Calculated properties

According to LAK on r2SCAN geometries, an O atom (bonded to 3 In and 1 Ga; 3.69 Å from the defect) at interstitial H (charge +1; as a hydroxyl; nearest metals Zn at 2.5 Å, In at 2.5 Å, Ga at 2.7 Å, In at 2.7 Å and In at 2.9 Å) in non-crystalline In–Ga–Zn oxide with [In]:[Ga]:[Zn] = 2:1:1 (remark: such values missed their lab check; a learned potential made the glass; includes a lasting rearrangement of the glass) has a C_Q(¹⁷O) of 1.87 MHz.

According to HSE06, an interstitial H atom near the interface of a Si2N2O layer on Si(001) (0.8 Å into the amorphous Si2N2O from interface 1, bonded to 1 Si at charge +1, bonded to 1 Si at charge -1) (remark: one site in one model; includes a wider rearrangement of the stack; this method missed its lab check; includes rebonding) has an offset ΔQ of the potential energy minima in the configuration coordinate diagram, 0/-1 of 8.8 amu^½ Å.

According to HSE06, Sc on Hf's site next to a vacancy of O in HfZrO4 in Pc (polar orthorhombic phase, Hf and Zr in alternate (001) planes, charge +2, spin 1/2, on the O site with 2 Hf and 1 Zr at a mean 2.11 Å, about C1 symmetry, nucleus: Zr with 7 O at 2.09 to 2.22 Å, 2.17 Å from the atom with the most spin) has an e²qQ/h (⁹¹Zr) of 13.9 MHz, a quadrupolar asymmetry parameter ηQ of 0.45, an atomic spin population (Voronoi partitioning) of -0.012 electrons, a site-projected net spin of s character (PAW sphere) of -0.003 electrons, a p-orbital spin population in the atom's PAW sphere of -0.001 electrons and a Nd↑ − Nd↓ in the atom's PAW sphere of -0.009 electrons.

According to rev-vdW-DF2, splitting of chemisorbed CH3C(CH3)NCHCH2 into adsorbed CH3C(CH3)NCHCH and a hydrogen adatom on Al-terminated Ni2Al3(10-11) has a C-H bond length in the transition state (breaking bond) of 1.71 angstrom, an abs(ν_imag) at the TS, rigid slab of 1015 1/cm, a net QTAIM charge on the adsorbate in the transition state of -2.33 e and a zero-point energy correction to the forward activation energy of -0.21 eV.

According to r2SCAN+rVV10//rev-vdW-DF2, the reaction MoBr4* + H* → MoBr3* + HBr* on Si-terminated tetragonal MoSi2(112) precovered with 7.3 H per nm² (1.24 nm² cell) (remark: the same calculation in rev-vdW-DF2 missed its lab check on clean surfaces' barriers; the layer rearranges into a higher form than its reference, and a lower one may exist; only an estimate, as no saddle converged; the clean surface's value is doubtful) has a difference in gas-referenced transition-state energy between the covered and clean surfaces (covered − clean) of 1.83 eV.

At the HSE06 level, a carbon–nitrogen defect pair (C(Si)–N(i)) in diamond cubic Si (net spin 0 μB at charge +1 and 1 μB at charge 0) (remark: such energies were too low in their lab check) shows a photon energy of vertical emission on electron capture at charge +1, if radiative of 0.54 eV, an E_abs for electron photoemission to the conduction band from q = 0 (vertical) of 0.95 eV, a vertical emission energy for radiative hole capture at charge state 0 of 0.19 eV and a vertical photoionisation energy for hole release from charge state +1 of 0.60 eV.

At the HSE06 level, a carbon–titanium defect pair (C(Si)–Ti(Si)) in beta-Si3N4 (charge +1, spin 1/2, about C1 symmetry, nucleus: N with 3 Si at 1.74 to 1.75 Å, 2.81 Å from the atom with the most spin) shows a p-orbital spin population in the atom's PAW sphere of 0.042 electrons.

According to LAK on r2SCAN geometries, GaSb (F-43m) with Si replacing 3.12% of the Ga atoms (5.5×10²⁰ cm⁻³) (periodic array of neutral dopants, at the undoped r2SCAN+rVV10 lattice, no spin-orbit coupling) (remark: the same calculation in HSE06 missed its lab check; the sampled k-points may miss some valleys) has a Fermi level relative to the valence band maximum of 1.156 eV, a doping-induced increase in optical bandgap of 0.431 eV, an optical m* for n-type carriers of 0.182 mₑ and an unscreened plasma frequency of 2.04 eV.

According to rev-vdW-DF2, inward diffusive transport of hydrogen at the stepped (211)-oriented Rh surface (the most weakly bound atom of an adsorbed layer of 15.5 H atoms/nm² (11 per cell), with the others left on the surface, from its most stable site on the surface to that up to 2.15 Å deep) (remark: not checked against measurements) has an overall barrier height excluding zero-point energy of 0.73 eV, a ΔE_ZPE (transition state minus initial state) of 0.03 eV and an attempt frequency at 300 °C of 8.6e+12 s⁻¹.

According to HSE06, S on O's site next to Ti on Hf's site in monoclinic HfO2 in P21/c (charge -1, spin 1/2, on the O site with 3 Hf at a mean 2.08 Å, about C1 symmetry, nucleus: Hf with 6 O at 2.04 to 2.29 Å and 1 S at 2.49 Å, 3.95 Å from the atom with the most spin) (remark: hardly checked against measurements for such a metal; the isotropic part lacks core polarization) has an A_iso(¹⁷⁷Hf) of 8.39 MHz and a ¹⁷⁷Hf dipolar HFC A_dip (A∥ = A_iso + 2A_dip) of 0.62 MHz.

At the r2SCAN+rVV10 level, the reaction O-W(NtBu)2(NMe2)* → O-WH(NtBu)2* + MeN=CH2 (β-hydride elimination; following O-H* + W(NtBu)2(NMe2)2 → O-W(NtBu)2(NMe2)* + HNMe2; the grafted W is bonded to one O of the surface) on (101)-oriented alpha-cristobalite SiO2 with a silanol number of 4.9 OH/nm2 (all single silanols) (1.63 nm² cell) (remark: not checked against measurements) shows an activation energy Ea of 2.33 eV and a reverse activation energy relative to the adsorbed products of 0.65 eV.

According to binary-encounter-Bethe (BEB) theory on G0W0 levels//ωB97X-D3(BJ), gaseous CoEt(CO)4 (name: tetracarbonyl(ethyl)cobalt) (remark: not checked against measurements) has a total ionisation cross section σ_ion for 70 eV electrons of 21.0 Å², a total ionisation cross section σ_ion for 100 eV electrons of 21.6 Å², a total ionisation cross section σ_ion for 200 eV electrons of 18.7 Å², a total ionisation cross section σ_ion for 500 eV electrons of 11.9 Å² and a total ionisation cross section σ_ion for 1000 eV electrons of 7.44 Å².

According to r²SCAN, an In atom (bonded to 6 O; to 7 O without the defect; 2.67 Å from the defect) at an O vacancy (charge +2; the missing O was bonded to 4 In; nearest metals In at 2.5 Å, In at 2.6 Å, In at 2.7 Å, In at 2.8 Å and Ga at 2.9 Å) in a-In-Ga-O (cation ratio In:Ga = 3:1) (remark: such values missed their lab check, which had only other elements; a learned potential made the glass) has a C_Q (e²qQ/h) of ¹¹⁵In of 186 MHz and a ηQ of 0.18.

At the DD-r2SCAN level, an arsenic–copper defect pair (As(Ga)–Cu(Ga)) in zinc blende GaAs (in its lowest form at each charge) shows a trap level Et − Ev (+/0) of 0.11 eV, a ∂(ε(+1/0) − E_VBM)/∂P of -5 meV/GPa and a pressure coefficient of EC − ε(+1/0) of 119 meV/GPa.

At the r²SCAN level, a nitrogen atom occupying a selenium lattice site (N(Se)) in zinc blende ZnSe in F-43m (charge -1) shows an onsite force constant Φii of the nitrogen atom along any direction of 14.6 eV/Å².

At the optB88-vdW on rev-vdW-DF2 geometries level, an ordered monolayer of the alkyne C20H38 (R-C≡CH → RCC* + ½ H2, R = octadecyl) on bare Ir(111) surface (4.49 molecules per nm², 2 per cell) (remark: this kind of calculation missed its lab check; such changes were mostly too negative; noisy by about 0.05 eV) shows a work function shift ΔΦ on coating of -2.17 eV.

According to HISS, Li on Zn's site next to Sn on In's site in InGaZnO4 in P2/m (with its cations ordered, on the In site with 6 O neighbours at a mean 2.19 Å, net spin 2 μB at charge +2 and 1 μB at charge +1) (remark: the pair isn't bound at some charges) has a generalized coordinate change ΔQ, charge states +2/+1 of 2.98 amu^½ Å and a largest shift in atomic position between the relaxed +2 and +1 charge states of 0.16 angstrom.

At the RPBE on r2SCAN geometries level, La on Zr's site in ZrB2 in P6/mmm (rich limits set by the pure elements or spontaneous vacancies, ignoring other compounds) (remark: not checked against measurements; may not be converged with the cell's size) shows a solution energy of La under Zr-rich conditions, relative to bulk La of 4.06 eV and a solution energy of La under B-rich conditions, relative to bulk La of 1.07 eV.

At the ωB97M-V/SMD//B3LYP-D4 level, the second transition state in the aqueous cleavage of the Si-H bond of Si(SiH3)(SnH3)(OH)-H (a cluster model of SiGeSn) by F⁻ (3 further explicit waters, etchant at 1 mol/L, associative path; at this point: Si-H breaks and 3 H transfers) shows a Wiberg bond index of the Si–H bond to the leaving group of 0.19, an IAO charge on the central Si atom of 1.01 e and an intrinsic atomic orbital (IAO) charge of the departing hydrogen of -0.29 e.

According to r²SCAN, an O atom (bonded to 1 In, 2 Ga and 1 Zn; 2.57 Å from the defect) at an O vacancy with one H 3.5 Å away (charge -1; as H on metal; the missing O was bonded to 2 In and 1 Zn; the metals nearest to the vacant site are In at 1.6 Å, Zn at 1.7 Å, Zn at 1.8 Å, In at 3.6 Å and Zn at 4.0 Å) in non-crystalline In–Ga–Zn oxide with [In]:[Ga]:[Zn] = 2:1:2 (remark: such values missed their lab check; a learned potential made the glass; metals trap two of the electrons, and in HSE06 such forms are almost never as stable as charge +1) has a C_Q(¹⁷O) of 1.80 MHz and a ηQ of 0.46.

According to r2SCAN ΔSCF, a titanium–zinc defect pair (Ti(In)–Zn(In)) in c-In2O3 (charge 0, on the In site with 6 O at 2.18 Å and the In site with 6 O at 2.13 to 2.23 Å, atom: O with 1 Ti at 1.86 Å and 2 In at 2.15 to 2.26 Å, 1.9 Å from the defect) (remark: such values missed their lab check) has a ΔEB(O 1s) relative to the perfect crystal of -0.19 eV, an initial-state O 1s binding-energy shift with respect to the pristine crystal of -0.08 eV and a screening contribution to the O 1s binding-energy shift with respect to the pristine crystal of -0.11 eV.

At the PBEsol ΔSCF on r2SCAN+rVV10 geometries level, a Hf atom (bonded to 4 O, and to 3 O of the surface) of intact adsorbed Hf(OEt)4 on amorphous Al2O3 with 7.2 OH per nm² (coverage 0.45 per nm²) (remark: its lab check passed, but had no case like this; one small patch, and a learned potential made the glass; the surface is metastable, as it has a lower form; its calibration, in a metal, may not carry over; a bond of the surface opens; less sure for a transition metal in a compound) shows a Hf 4f7/2 BE (vs. E_vac of the adsorbate-free surface, one-point calibration to experiment) of 20.60 eV.

According to LDA, a rutile-type TiO2–ZrO2 superlattice with (101) interfaces (2 and 2 cation planes in turn, stress-free, space group P21/c, the ideal rutile cell's axes, single domain at 0 K and fixed strain) (remark: the same calculation in r2SCAN+rVV10 missed its lab check; undoped rutile TiO2 comes out much too soft) has a mean static dielectric constant ε0 of 74.0, a cross-plane static dielectric constant κ of 58.9, a static εr (E ∥ a) of 56.4, a static dielectric tensor component εbb of 98.1 and a c-axis static κ of 67.4.

At the HSE06 + one-dimensional multiphonon theory level, a calcium–vacancy defect pair (Ca(Ga)–V(Ga)) in monoclinic Ga2O3 (on the Ga site with 4 O neighbours at a mean 1.84 Å and the Ga site with 6 O neighbours at a mean 2.00 Å, net spin 2 μB at charge 0 and 1 μB at charge -1) (remark: the same atoms are lower as another defect; the host also self-traps holes; from an extrapolated curve; near or past the s-wave limit, so it only shows fast capture; depends on where the coupling is taken; such values missed their lab check badly, and real capture can be far faster) shows a σp (direct multiphonon, 300 K, q = -1) of 2.9e-14 cm², a σp (direct multiphonon, 150 K, q = -1) of 3.6e-14 cm², a σp (direct multiphonon, 450 K, q = -1) of 3e-14 cm², a hole capture coefficient Cp at room temperature by direct multiphonon capture, initial charge state -1 of 1.7e-07 cm³/s and an apparent activation energy Eσ for hole capture at charge -1, from the cross-section near 300 K of 0.00 eV.